Simulation summary

Ni₂Cu₃, film with its surfaces parallel to the (001) planes, thickness ≈ 12 Å, indexed as {110} in the underlying cubic cell by PBE (remark: doubtful) -> electronic density of states near the Fermi level (within about 0.2 eV) 0.853 states/eV per atom
RhCo in R3̄m, No. 166 by PBEsol -> electronic density of states near the Fermi level (within about 0.2 eV) 1.550 states/eV per atom, average Fermi velocity 3.548 10⁵ m/s, DOS spin polarization near EF -15.93 %, largest single-site spin moment (m_max) 1.724 μB
TiCoNiAl in P4mm by PBE -> electronic density of states near the Fermi level (within about 0.2 eV) 0.915 states/eV per atom, average Fermi velocity 2.699 10⁵ m/s
froodite (Bi₂Pd), (0 0 1)-oriented surface, thickness t = 5.6 Å by r2SCAN -> electronic density of states near the Fermi level (within about 0.2 eV) 0.528 states/eV per atom
ScTaAl₂ in Pmn2₁, No. 31 by BLYP -> electronic density of states near the Fermi level (within about 0.2 eV) 0.656 states/eV per atom
Ta₅NbN₆ in P6̄2m, No. 189, (101̄0)-oriented surface, thickness t = 9.0 Å by PBE -> electronic density of states near the Fermi level (within about 0.2 eV) 0.440 states/eV per atom
rock-salt HfN in Fm3̄m, No. 225, (0 0 1)-oriented surface, thickness t = 11.4 Å by PBEsol -> electronic density of states near the Fermi level (within about 0.2 eV) 0.305 states/eV per atom
Ti₃N₂ in R3̄c, No. 167, (0001)-oriented surface, thickness t = 9.5 Å by r²SCAN+rVV10 -> electronic density of states near the Fermi level (within about 0.2 eV) 0.733 states/eV per atom
HfTaPtSe6 in Cm, sheet, 1 layer by PBE+D3(BJ) (remark: doubtful) -> electronic density of states near the Fermi level (within about 0.2 eV) 0.426 states/eV per atom
CuAl2-type CrSb₂ in I4/mcm, No. 140, (1 0 1)-oriented surface, thickness t = 8.6 Å by PBE -> electronic density of states near the Fermi level (within about 0.2 eV) 0.780 states/eV per atom, DOS spin polarization near EF 22.43 %, largest single-site spin moment (m_max) 2.766 μB
CGeSi₄ in Imm2, No. 44 by LDA (remark: doubtful) -> electronic density of states near the Fermi level (within about 0.2 eV) 0.078 states/eV per atom
AgCuAl₂, film with its surfaces parallel to the (110) planes, thickness t ≈ 8 Å by PBEsol -> electronic density of states near the Fermi level (within about 0.2 eV) 0.372 states/eV per atom
MoC, film with its surfaces parallel to the (112̄0) planes, thickness t ≈ 7 Å by LDA -> electronic density of states near the Fermi level (within about 0.2 eV) 0.461 states/eV per atom
AgCu₆ in C2/m, No. 12, (0 0 1)-oriented surface, thickness t = 11.5 Å by PBEsol -> electronic density of states near the Fermi level (within about 0.2 eV) 0.282 states/eV per atom
CuSnO₂ in P4mm, No. 99, two-dimensional (2D) nanosheet, 3L by rev-vdW-DF2 (remark: doubtful) -> electronic density of states near the Fermi level (within about 0.2 eV) 0.383 states/eV per atom
PdNiGeSi, film with its surfaces parallel to the (010) planes, thickness t ≈ 12 Å (ordered-cell indices), Pt substitution at the outermost Ge sites by r2SCAN -> electronic density of states near the Fermi level (within about 0.2 eV) 0.468 states/eV per atom
AuAg in R3̄m, No. 166, (112̄0)-oriented surface, thickness t = 5.9 Å by PW91 (remark: doubtful) -> electronic density of states near the Fermi level (within about 0.2 eV) 0.409 states/eV per atom
Pt₂Ga₃, film with its surfaces parallel to the (0001) planes, thickness t ≈ 10 Å by PBE -> electronic density of states near the Fermi level (within about 0.2 eV) 0.251 states/eV per atom
PtCuAl₂ in P2₁, No. 4 by PBEsol -> electronic density of states near the Fermi level (within about 0.2 eV) 0.256 states/eV per atom
fluorite-type Al₂Cu in Fm3̄m, No. 225 by PBEsol -> electronic density of states near the Fermi level (within about 0.2 eV) 0.285 states/eV per atom, average Fermi velocity 11.46 10⁵ m/s
HfW in Pm3̄m, No. 221, (1 1 0)-oriented surface, thickness t = 11.6 Å by r2SCAN -> electronic density of states near the Fermi level (within about 0.2 eV) 1.315 states/eV per atom
ZrSnSe₄ in P2/m, No. 10, two-dimensional (2D) nanosheet, 1 monolayer by optB88-vdW -> electronic density of states near the Fermi level (within about 0.2 eV) 0.209 states/eV per atom
AuIn₂Sb₂ in P2/c, No. 13, (0 0 1)-oriented surface, thickness t = 11.4 Å by r2SCAN -> electronic density of states near the Fermi level (within about 0.2 eV) 0.288 states/eV per atom
YRu₂P₂ in I4/mmm, No. 139 by AM05 -> electronic density of states near the Fermi level (within about 0.2 eV) 0.364 states/eV per atom
TiNiSi₂ in Pmn2₁, No. 31, (1 0 0)-oriented surface, thickness t = 5.7 Å by PBE -> electronic density of states near the Fermi level (within about 0.2 eV) 0.713 states/eV per atom
Ga-I, (0 1 0)-oriented surface, thickness t = 15.6 Å by PBE (remark: doubtful) -> electronic density of states near the Fermi level (within about 0.2 eV) 0.502 states/eV per atom
TiPdSi₂ in P2₁/m, No. 11 by r2SCAN -> electronic density of states near the Fermi level (within about 0.2 eV) 0.290 states/eV per atom
Ba₂Ag₂CS in P6̄m2, No. 187, (112̄0)-oriented surface, thickness t = 8.5 Å by LDA -> electronic density of states near the Fermi level (within about 0.2 eV) 0.597 states/eV per atom
Co₂PtSi₆ in P3̄m1, No. 164, (101̄0)-oriented surface, thickness t = 9.9 Å by r2SCAN (remark: doubtful) -> electronic density of states near the Fermi level (within about 0.2 eV) 0.383 states/eV per atom
Ni₂AsBi in P6̄m2, No. 187, (112̄0)-oriented surface, thickness t = 3.8 Å by PBEsol -> electronic density of states near the Fermi level (within about 0.2 eV) 0.590 states/eV per atom
ordered Ge₀.₅SiSn₀.₅C in I4̄m2, No. 119, (1 0 0)-oriented surface, thickness t = 6.9 Å by r2SCAN -> electronic density of states near the Fermi level (within about 0.2 eV) 0.221 states/eV per atom
ordered W₀.₅Mo₁.₅N in Imm2, No. 44, (1 0 0)-oriented surface, thickness t = 6.3 Å by PBE (remark: doubtful) -> electronic density of states near the Fermi level (within about 0.2 eV) 0.689 states/eV per atom